DFT results

Compound & Space group & Method & Result \\
\hline
Fr2MnVS4 & C2/c & r2SCAN+rVV10 & francium electric field gradient (V_zz) 13.4 ×10²¹ V/m²; EFG asymmetry parameter η at the Fr site 0.36; manganese electric field gradient (V_zz) -4.09 ×10²¹ V/m²; EFG asymmetry parameter η at the Mn site 0.37; Mn quadrupolar coupling constant C_Q (absolute value) 32.7 MHz; highest nuclear quadrupole resonance frequency of manganese 9.56 MHz \\
rhombohedral Ca2BiSb & #160 & r2SCAN+rVV10 & bismuth electric field gradient (V_zz) 122 ×10²¹ V/m²; EFG asymmetry parameter η at the Bi site 0.00; Bi quadrupolar coupling constant C_Q (absolute value) 1246 MHz; highest nuclear quadrupole resonance frequency of bismuth 208 MHz; antimony electric field gradient (V_zz) 43.8 ×10²¹ V/m²; EFG asymmetry parameter η at the Sb site 0.00 \\